Simulation summary

[DFT (r2SCAN)] HfFeCd4 [No. 216] (remark: not the ground state): total magnetic moment per atom = 0.30 μB/atom